Crystal  Symmetry  System  Theory  Remark  Result
InN3ScY  P3m1, #156  (0001) in-plane biaxial strain of -3%  r2SCAN  -  energy difference ΔE with respect to the unstrained lattice 33.32 meV per atom; avg. in-plane stress (+ = tension) -14.14 GPa
InGaTe2  I4/mcm  -0.5% uniaxial strain along [100]  Hartree-Fock+SOC  -  energy difference ΔE with respect to the unstrained lattice 0.045 meV per atom; uniaxial stress (+ tensile, − compressive) -0.070 GPa
PtSSe  C2/m  +1.2% biaxial strain in the (100) plane  r2SCAN+D3(BJ)  -  energy difference ΔE with respect to the unstrained lattice 3.734 meV per atom; avg. in-plane stress (+ = tension) 2.333 GPa
titanium nitride bromide  R-3m, #166  uniaxial ε_[11-20] = -3%, ε⊥ = 0  rVV10  -  energy difference ΔE with respect to the unstrained lattice 7.852 meV per atom; uniaxial stress (+ tensile, − compressive) -5.270 GPa
magnesium peroxide  Pa-3, #205  (001) in-plane biaxial strain of -4.5%  optB88-vdW  -  energy difference ΔE with respect to the unstrained lattice 40.16 meV per atom; avg. in-plane stress (+ = tension) -15.48 GPa
OS5SrTa2  Cm, #8  uniaxial [001] strain of -1%  r2SCAN+rVV10  -  energy difference ΔE with respect to the unstrained lattice 0.221 meV per atom; uniaxial stress (+ tensile, − compressive) -0.310 GPa
MoS3SeW  P3m1, #156  uniaxial [0001] strain of +1.2%  GFN1-xTB (tight binding)  doubtful: it relaxed to a cell whose proportions differ from the given one's by over 8%  energy difference ΔE with respect to the unstrained lattice 0.638 meV per atom; uniaxial stress (+ tensile, − compressive) 0.935 GPa
AlGaNP  P3m1, #156  uniaxial [11-20] strain of -0.75%  SevenNet-l3i5 (machine-learned potential)  -  energy difference ΔE with respect to the unstrained lattice 0.266 meV per atom; uniaxial stress (+ tensile, − compressive) -0.729 GPa
β-Al2TiO5  Cmcm  +1.5% biaxial strain in the (100) plane, other dimensions held  r2SCAN  -  energy difference ΔE with respect to the unstrained lattice 5.732 meV per atom; avg. in-plane stress (+ = tension) 5.790 GPa
ZnWO4  P2/c  -2.4% uniaxial strain along [001]  SevenNet-0 (machine-learned potential)  -  energy difference ΔE with respect to the unstrained lattice 3.426 meV per atom; uniaxial stress (+ tensile, − compressive) -3.916 GPa
Ge2PbTe3  Cm, #8  (001) in-plane biaxial strain of -1%  SevenNet-0 (machine-learned potential)  -  energy difference ΔE with respect to the unstrained lattice 0.891 meV per atom; avg. in-plane stress (+ = tension) -0.494 GPa
AgCuCdSiSe4  I-4  +3.6% uniaxial strain along [110], other dimensions held  r2SCAN+D3(BJ)  -  energy difference ΔE with respect to the unstrained lattice 8.982 meV per atom; uniaxial stress (+ tensile, − compressive) 3.325 GPa